Simulation summary

When a film with its surfaces parallel to the (100) planes of TiPd2Sn (t_film ≈ 8 Å, surface ∥ parent {110}_tet, Pt replacing the outermost Pd) is calculated with HISS, the density of states within about 0.2 eV of the Fermi level is 0.579 states/eV per atom. We ran DFT-r2SCAN on the (100) surface of CoGe2 [C2/m] (10.8 Å film) and found that its density of states within about 0.2 eV of the Fermi level is 0.489 states/eV per atom. When a ZrNbAlC(10-10) slab [P-3m1, trigonal] (film 8.3 angstroms in thickness) is calculated with DFT-PBEsol, the density of states within about 0.2 eV of the Fermi level is 0.613 states/eV per atom. We ran DFT-PBEsol on the (010) surface of PdCu4 [C2/m] (5.5 Å film) (remark: doubtful) and found that its density of states within about 0.2 eV of the Fermi level is 0.415 states/eV per atom. When the (010) surface of Co2PtNi3 [Amm2] (6.4 Å film) is calculated with DFT-r2SCAN (remark: doubtful), the density of states within about 0.2 eV of the Fermi level is 0.846 states/eV per atom. We ran DFT-r2SCAN on a Ti4CrGa3(100) slab [I4/mmm, tetragonal] (film 10.7 angstroms in thickness) and found that its density of states within about 0.2 eV of the Fermi level is 0.751 states/eV per atom. When a Mg5La2Sc(100) slab [I4/mmm, tetragonal] (film 10.0 angstroms in thickness) is calculated with DFT-PBEsol (remark: doubtful: the cells may differ in a second way, such as a distortion that only some of them made, so their differences needn't come from the stated change), the density of states within about 0.2 eV of the Fermi level is 0.875 states/eV per atom. When Ca3Pd2As4 [C2/m] is calculated with DFT-PBEsol, the density of states within about 0.2 eV of the Fermi level is 0.312 states/eV per atom. We ran rev-vdW-DF2 on La4ZnAl2 [R-3m, rhombohedral] and found that its density of states within about 0.2 eV of the Fermi level is 1.015 states/eV per atom. When an Y2RuNi(110) slab [P4/mmm, tetragonal] (film 7.1 angstroms in thickness) is calculated with DFT-r2SCAN, the density of states within about 0.2 eV of the Fermi level is 0.874 states/eV per atom. When a D03 Ta3W(110) slab (film 6.9 angstroms in thickness) is calculated with HSE12, the density of states within about 0.2 eV of the Fermi level is 0.905 states/eV per atom. We ran DFT-r2SCAN on the (10-10) surface of Pd6SnSb2 [P-62m] (19.3 Å film) and found that its density of states within about 0.2 eV of the Fermi level is 0.351 states/eV per atom.